compound	symmetry	method	remark	result
titanium (Ti)	P6$_{3}$/mmc	PBEsol on rescaled r2SCAN geometries	not checked against measurements	bulk ballistic G/A along [0001] (T = 300 K) 0.739 ×10¹⁵ S/m²
HfN	Fm-3m	PBEsol + non-self-consistent spin-orbit coupling on rescaled r2SCAN geometries	not checked against measurements	bulk ballistic G/A along [1$\bar{2}$1] (T = 300 K) 1.15 ×10¹⁵ S/m²